Computed values

hydroxylated bixbyite Y2O3(111) (3.1 bridging OH per nm²) with adsorbed H2O2, molecular adsorbate, areal density 0.52 nm⁻² by r2SCAN+rVV10 (remark: at best metastable, as a reacted form is lower in r2SCAN+rVV10; a bond of the surface opens) -> shortest interfacial O-Y bond, adsorbate O to substrate Y 2.42 angstrom, shortest hydrogen-to-acceptor distance, O-H···O, with the H from the adsorbate 1.53 angstrom, largest change in O-H bond length on adsorption 0.063 angstrom, maximum change in O–O bond length upon adsorption 0.012 angstrom